First-principles data

Cu1 Ga1 O4 Sn2 (C2/m), +2% uniaxial strain along [001] | DFT (r2SCAN) | lowest optical phonon at the zone centre (negative if imaginary) 79.84 cm⁻¹
La2 P1 Ru1 (Amm2) | hybrid DFT (HSE06) | volume 24 Å³/atom
Al1 Cu1 Mg1 (Imma) | vdW-DF2 | density of states within about 0.2 eV of the Fermi level 0.275 states/eV per atom | shear modulus (Hill average) 35.52 GPa | Young's modulus (Hill average) 91.05 GPa | Poisson's ratio (Hill average) 0.282 | longitudinal speed of sound in a polycrystal 5.525 km/s | transverse speed of sound in a polycrystal 3.046 km/s
SrRhGe3 (I4mm), at 5 GPa | DFT (LDA) | density of states within about 0.2 eV of the Fermi level 0.325 states/eV per atom